Simulation summary

Q: What does rev-vdW-DF2 give for the cyclo-CCH$_{2}$CH$_{2}$CHCHCH$_{2}$CH$_{2}$CH adsorption structure on Rh(100)?
A: The shortest C-Rh distance (adsorbate C, surface Rh) is 2.00 angstrom, the shortest H-Rh distance (adsorbate H, surface Rh) is 1.94 angstrom, the longest C–C bond in the adsorbed species is 1.55 angstrom and the length of the longest C-H bond within the adsorbed species is 1.15 angstrom.